Task: estimate the DD-RSH-CAM+SOC result for Hg₆SeSTe₄ in #5.
Answer: calculated band gap 1.46 eV

Task: estimate the r2SCAN result for Cd2Hg2ZnS5 in R3m (remark: without LO-TO splitting).
Answer: top optical phonon 323 cm-1

Q: What does TPSSh give for Mg4Cd2TeSe5 in P1 (-1% uniaxial strain along [001])?
A: The calculated smallest direct gap is 2.572 eV.

Task: estimate the r2SCAN result for infinite-layer CaCuO$_{2}$ (uniaxially strained by +2% along [100], zero transverse strain).
Answer: density of states within about 0.2 eV of the Fermi level 0.178 states/eV per atom, mean Fermi velocity 6.671 10⁵ m/s, energy relative to the unstrained cell 4.486 meV/atom and uniaxial stress, positive in tension 5.972 GPa

Q: What does PET-OMat-S (machine-learned potential) give for CaPd2P4 in I4/mmm?
A: The lowest optical phonon at the zone centre (negative if imaginary) is 61.73 cm⁻¹.

Q: What does SCAN+rVV10 give for 1T-hafnium(IV) selenide in No. 164 (uniaxial [0001] strain of +0.5%)?
A: The volume is 25.1 Å³/atom.

Task: estimate the LDA result for tetragonal WNi$_{4}$ in No. 87.
Answer: density of states within about 0.4 eV of the Fermi level 0.946 states/eV per atom

Task: estimate the PBEsol result for hcp cobalt metal in No. 194 (uniaxial [1-100] strain of -1%).
Answer: lattice constant a 2.442 Å, lattice constant c 3.973 Å, density 9.471 g/cm³, mean distance to the nearest neighbour 2.438 Å, shortest distance from Co to its first shell of neighbours 2.438 Å and longest distance from Co to its first shell of neighbours 2.468 Å
In the lab, unstrained Co (α, hcp, P63/mmc) shows a = 2.502, c = 4.061 Å (298 K) and a density of 8.9 g/cm³ (293 K).